Formula & Symmetry & System & Functional & Remark & Result & measured \\
\hline
monazite-type lanthanum vanadate & - & Cd at the vanadium position, 1 out of 4 & HSE06 & - & a-axis lattice constant 6.887 Å; lattice parameter b 7.245 Å; length of lattice vector c 8.344 Å; average distance from the impurity site to the 4 nearest atoms 2.268 Å; atomic volume change ΔΩ/Ω$_{0}$ 2.935 % & - \\
bismuth trifluoride (BiF$_{3}$) & #63 & - & r²SCAN & - & a-axis lattice constant 3.818 Å; lattice parameter b 7.867 Å; length of lattice vector c 7.248 Å; density ρ 8.115 g cm⁻³; mean nearest-neighbour distance 2.305 Å; closest atom–atom distance 2.214 Å & BiF3 (phase not stated): density = 8.3 g/cm³ \\
Fe6BGe2 & P-62m & Sb substituting for Ge, 1 in 6 & r²SCAN & - & a-axis lattice constant 6.348 Å; length of lattice vector c 3.006 Å; average distance from the impurity site to the 9 nearest atoms 2.580 Å; atomic volume change ΔΩ/Ω$_{0}$ 2.530 % & - \\
Fe$_{6}$Ga$_{2}$N & #123 & Cr at the Fe position (12-fold site), 1 out of 24 & r²SCAN & doubtful & a-axis lattice constant 3.772 Å; length of lattice vector c 7.404 Å; average distance from the impurity site to the 12 nearest atoms 2.623 Å; atomic volume change ΔΩ/Ω$_{0}$ 0.278 % & - \\
lithium indium tungstate (LiInW$_{2}$O$_{8}$) & #15 & Zn at the Li position, 1 out of 4 & r²SCAN & - & a-axis lattice constant 9.573 Å; lattice parameter b 11.61 Å; length of lattice vector c 4.967 Å; average distance from the impurity site to the 4 nearest atoms 2.049 Å; atomic volume change ΔΩ/Ω$_{0}$ -0.280 % & - \\
V$_{2}$MoRu & #123 & - & r²SCAN & - & a-axis lattice constant 4.274 Å; length of lattice vector c 3.014 Å & - \\
Cs$_{2}$CuAuCl$_{6}$ & #139 & - & HSE06 & - & a-axis lattice constant 7.467 Å; length of lattice vector c 11.06 Å; density ρ 3.980 g cm⁻³; mean nearest-neighbour distance 2.555 Å; closest atom–atom distance 2.143 Å & - \\
Bi$_{3}$SbS$_{2}$Te$_{4}$ & #6 & - & r²SCAN+D3(BJ) & - & a-axis lattice constant 7.300 Å; lattice parameter b 4.242 Å; length of lattice vector c 10.47 Å & - \\
InGaBSb3 & Imm2 & - & r²SCAN & - & a-axis lattice constant 4.177 Å; lattice parameter b 4.186 Å; length of lattice vector c 18.47 Å; density ρ 5.766 g cm⁻³; mean nearest-neighbour distance 2.543 Å; closest atom–atom distance 2.424 Å & - \\
CaNiO$_{3}$ & #167 & - & r²SCAN & - & a-axis lattice constant 5.300 Å; length of lattice vector c 12.38 Å & - \\
Ta$_{2}$WSe$_{2}$Te$_{4}$ & #156 & Br at the Se position (site 1 of 2), 1 out of 8 & r²SCAN+rVV10 & - & a-axis lattice constant 3.554 Å; length of lattice vector c 21.24 Å; average distance from the impurity site to the 3 nearest atoms 2.672 Å; atomic volume change ΔΩ/Ω$_{0}$ 0.402 % & - \\
Ge$_{4}$Si$_{3}$ & #8 & In at the Ge position (site 6 of 8), 1 out of 24 & r²SCAN & - & a-axis lattice constant 17.23 Å; lattice parameter b 3.944 Å; length of lattice vector c 9.674 Å; average distance from the impurity site to the 4 nearest atoms 2.556 Å; atomic volume change ΔΩ/Ω$_{0}$ 1.081 % & - \\
ordered In$_{0.5}$Ga$_{0.5}$N & #9 & Al at the In position (site 1 of 2), 1 out of 12 & r²SCAN & - & a-axis lattice constant 6.717 Å; lattice parameter b 11.57 Å; length of lattice vector c 5.402 Å; average distance from the impurity site to the 4 nearest atoms 1.931 Å; atomic volume change ΔΩ/Ω$_{0}$ -1.637 % & - \\
La$_{2}$VRh$_{3}$As$_{4}$ & #21 & - & r²SCAN & - & a-axis lattice constant 6.161 Å; lattice parameter b 6.164 Å; length of lattice vector c 9.980 Å & - \\
ordered AlP$_{0.125}$As$_{0.875}$ & #146 & Se at the P position, 1 out of 4 & r²SCAN & - & a-axis lattice constant 9.837 Å; length of lattice vector c 12.05 Å; average distance from the impurity site to the 4 nearest atoms 2.578 Å; atomic volume change ΔΩ/Ω$_{0}$ 0.795 % & - \\
La4Pd2Ag5 & P-1 & - & r²SCAN & - & a-axis lattice constant 3.977 Å; lattice parameter b 7.502 Å; length of lattice vector c 9.238 Å & - \\